DFT results

MoTiBi2O8 [No. 5], neutral oxygen monovacancy (site 2 of 4), 24-atom supercell / DFT-LDA (remark: doubtful: the moment doesn't fit the electron count, so bands are partly filled on this k-mesh) / total magnetic moment per cell: 0.629 μ_B / max. atomic spin moment m_s: 0.362 μ_B
6H-SiC, carbon-site nitrogen (site 3 of 3), 4.17% N doping / WC (remark: doubtful) / total magnetic moment per cell: 0.296 μ_B / max. atomic spin moment m_s: 0.032 μ_B
Rb2Sn2O3 [R-3m], Ba substituting for Rb (site 1 of 2), 1 in 8 / rSCAN (remark: doubtful) / total magnetic moment per cell: 0.155 μ_B / max. atomic spin moment m_s: 0.004 μ_B
GaP, neutral gallium-on-phosphorus antisite defect, 32-atom supercell / PW91 (remark: doubtful: the moment doesn't fit the electron count, so bands are partly filled on this k-mesh) / total magnetic moment per cell: 0.889 μ_B / max. atomic spin moment m_s: 0.105 μ_B
O3-type CrNaS2, sulfur-site phosphorus, 7.14% P doping / r2SCAN meta-GGA / total magnetic moment per cell: 20 μ_B / max. atomic spin moment m_s: 3.071 μ_B
BiNaF2Cl2 [No. 99], chlorine-site sulfur (next to 4 Bi, 4 Cl, 4 F and 1 Na), 1 of 8 replaced / DFT (PBE) / total magnetic moment per cell: 1 μ_B / max. atomic spin moment m_s: 0.404 μ_B
ordered Al0.5In1.5S3 [No. 146], aluminum-site lead, 1 of 4 replaced / PBE+D3 (remark: doubtful: the moment doesn't fit the electron count, so bands are partly filled on this k-mesh) / total magnetic moment per cell: 0.794 μ_B / max. atomic spin moment m_s: 0.109 μ_B
InAlAsSb [R3m], neutral In vacancy, 28-atom cell / DFT (PBE) (remark: doubtful: the moment doesn't fit the electron count, so bands are partly filled on this k-mesh) / total magnetic moment per cell: 1.492 μ_B / max. atomic spin moment m_s: 0.221 μ_B
ordered CsCl0.5Br0.5 [No. 123], chlorine-site oxygen, 1 of 8 replaced / r2SCAN+rVV10 / total magnetic moment per cell: 0.999 μ_B / max. atomic spin moment m_s: 0.713 μ_B
HfGeO4 [No. 65], oxygen-site nitrogen (next to 1 Ge and 2 Hf), 12.5% N doping / AM05 / total magnetic moment per cell: 1 μ_B / max. atomic spin moment m_s: 0.499 μ_B
Al2AsSb [R3m], Sn substituting for Al (next to 3 As and 1 Sb), 1 in 14 / mBJ (remark: doubtful) / total magnetic moment per cell: 0.250 μ_B / max. atomic spin moment m_s: 0.030 μ_B
TaGaCd2P4 [No. 25], phosphorus-site germanium (next to 2 Cd and 2 Ta), 1 of 16 replaced / r2SCAN+rVV10 (remark: doubtful) / total magnetic moment per cell: 1 μ_B